Computed values

According to DFT (r2SCAN), a dilute Si impurity in AlV4C3 MAX phase (P63/mmc) has a ΔH_sol(Si on C site) of 3.53 eV, a ΔH_sol(Si on C site) at saturation of 3.88 eV and a Si_C defect relaxation volume ΔV_rel of 10.2 Å^3.
According to DFT (r2SCAN), a dilute Si impurity in rhombohedral TiTaC2 (titanium tantalum carbide) (R-3m) has a ΔH_sol(Si on C site) of 2.96 eV, a ΔH_sol(Si on C site) at saturation of 3.43 eV and a Si_C defect relaxation volume ΔV_rel of 10.5 Å^3.
According to DFT (PBEsol), a dilute Si impurity in cubic TaC has a ΔH_sol(Si on C site) of 3.52 eV, a ΔH_sol(Si on C site) at saturation of 3.85 eV and a Si_C defect relaxation volume ΔV_rel of 10.8 Å^3.
At the DFT (r2SCAN) level, a dilute Si solute in TiNb2C3 (C2/m) shows a ΔH_sol(Si on C site) of 3.27 eV, a ΔH_sol(Si on C site) at saturation of 3.79 eV and a Si_C defect relaxation volume ΔV_rel of 10.8 Å^3.
According to DFT (r2SCAN), a dilute Si impurity in rhombohedral Hf4NbC5 (hafnium niobium carbide) (R-3m) has a ΔH_sol(Si on C site) of 2.75 eV, a ΔH_sol(Si on C site) at saturation of 3.12 eV and a Si_C defect relaxation volume ΔV_rel of 11.7 Å^3.
According to DFT (r2SCAN), a dilute Si solute in rock-salt TiC (Fm-3m) has a ΔH_sol(Si on C site) of 2.53 eV, a ΔH_sol(Si on C site) at saturation of 3.15 eV and a Si_C defect relaxation volume ΔV_rel of 11.0 Å^3.
According to DFT-LDA, a dilute Si impurity in tetragonal ZrTa3C4 (zirconium tantalum carbide) (I4/mmm) has a ΔH_sol(Si on C site) of 3.07 eV, a ΔH_sol(Si on C site) at saturation of 3.39 eV and a Si_C defect relaxation volume ΔV_rel of 10.6 Å^3.
According to DFT (r2SCAN), a dilute Si impurity in rhombohedral Ta2VC2 (tantalum vanadium carbide) (R-3m) has a ΔH_sol(Si on C site) of 2.39 eV, a ΔH_sol(Si on C site) at saturation of 3.30 eV and a Si_C defect relaxation volume ΔV_rel of 9.7 Å^3.
According to DFT (r2SCAN), a dilute Si impurity in hexagonal Zr2Al3C4 (zirconium aluminum carbide) (P63/mmc) has a ΔH_sol(Si on C site) of 1.83 eV, a ΔH_sol(Si on C site) at saturation of 2.05 eV and a Si_C defect relaxation volume ΔV_rel of 14.1 Å^3.